beta-Si3N4 [P63/m], Y on Si's site, charge 0, spin 1/2, about Cs symmetry, nucleus: Si with 4 N at 1.70 to 1.73 Å, 1.73 Å from the atom with the most spin by r2SCAN on HSE06 geometries (remark: the isotropic part lacks core polarization) => A$_{iso}$(²⁹Si) 22.6 MHz, ²⁹Si anisotropic HFCC A$_{aniso}$ (A∥ = A$_{iso}$ + 2A_aniso) 0.39 MHz
α-quartz O$_{2}$Si, copper interstitial, charge 0, spin 1/2, about C2 symmetry, nucleus: Si with 4 O at 1.64 to 1.71 Å and 1 Cu at 2.33 Å, 2.33 Å from the atom with the most spin by DD-PBE0 on HSE06 geometries (remark: this charge is never the stable one; the isotropic part lacks core polarization) => A$_{iso}$(²⁹Si) -278 MHz, ²⁹Si anisotropic HFCC A$_{aniso}$ (A∥ = A$_{iso}$ + 2A_aniso) -20.7 MHz
diamond cubic Si, substitutional antimony dopant next to a substitutional zinc dopant, charge 0, spin 1/2, about Cs symmetry, nucleus: Si with 4 Si at 2.35 to 2.36 Å, 3.79 Å from the atom with the most spin, mean of 2 alike, the higher in isotropic coupling's size of 2 such by HSE06 (remark: probably depends on the cell's size; the isotropic part lacks core polarization) => A$_{iso}$(²⁹Si) -6.25 MHz, ²⁹Si anisotropic HFCC A$_{aniso}$ (A∥ = A$_{iso}$ + 2A_aniso) -2.88 MHz
zinc-blende Si$_{0.5}$Ge$_{0.5}$, iron interstitial, an ordered alloy, charge +1, spin 3/2, about C3v symmetry, nucleus: Si with 4 Ge at 2.40 Å, 4.65 Å from the atom with the most spin, mean of 3 alike by r2SCAN on HSE06 geometries (remark: the isotropic part lacks core polarization) => A$_{iso}$(²⁹Si) -3.81 MHz, ²⁹Si anisotropic HFCC A$_{aniso}$ (A∥ = A$_{iso}$ + 2A_aniso) -0.44 MHz
4H-CSi [P6$_{3}$mc], silicon vacancy, 4H polytype, charge -1, spin 3/2, on the hexagonal site of Si, about C3v symmetry, nucleus: Si with 4 C at 1.89 Å, 4.66 Å from the atom with the most spin, mean of 3 alike by DD-PBE0 on HSE06 geometries (remark: the isotropic part lacks core polarization) => A$_{iso}$(²⁹Si) -1.38 MHz, ²⁹Si anisotropic HFCC A$_{aniso}$ (A∥ = A$_{iso}$ + 2A_aniso) -0.29 MHz
sinoite (N$_{2}$OSi$_{2}$), zinc substituting for silicon, charge 0, spin 1, about C1 symmetry, nucleus: Si with 1 O at 1.62 Å and 3 N at 1.71 to 1.74 Å, 1.74 Å from the atom with the most spin, mean of 2 alike by r2SCAN on HSE06 geometries (remark: the isotropic part lacks core polarization) => A$_{iso}$(²⁹Si) 12.9 MHz, ²⁹Si anisotropic HFCC A$_{aniso}$ (A∥ = A$_{iso}$ + 2A_aniso) 0.12 MHz
HfSiO4 [I41/amd], B on Si's site, charge +1, spin 1, about C2v symmetry, nucleus: Si with 4 O at 1.62 to 1.63 Å, 3.53 Å from the atom with the most spin, mean of 2 alike by HSE06 (remark: a lower, rearranged state exists; the isotropic part lacks core polarization) => A$_{iso}$(²⁹Si) 0.64 MHz, ²⁹Si anisotropic HFCC A$_{aniso}$ (A∥ = A$_{iso}$ + 2A_aniso) -0.27 MHz